Pd₃PtSr₂ (R3̄m), biaxially strained by +1.6% in the (101̄0) plane; vdW-DF3-opt2; DOS within ~0.2 eV of E_F: 0.547 states/eV per atom; energy relative to the unstrained structure: 5.049 meV per atom; average of the two in-plane principal stresses (tension taken as positive): 2.479 GPa
Ta₂Nb₂CN₃ (P3m1), lattice parameters set to Nb₂Mo₂CN₃ values; r²SCAN; intrinsic resistivity at 300 K: 62.6 uOhm cm